DFT results

Cs3K9In2As6 [Pm] was studied in PBE, where its mixing energy relative to Cs6InAs3 and K6InAs3 in the P21/m structure equals 12.60 meV/atom.